Computed values

r2SCAN+rVV10 run on CaY2O2 (space group I4/mmm) finished: width of the clear window above the lowest plasmon = 1.34 eV, width of the hyperbolic range of photon energy = 0.29 eV, chroma C* = 49, lightness L* = 74, redness a* = -9, yellowness b* = 48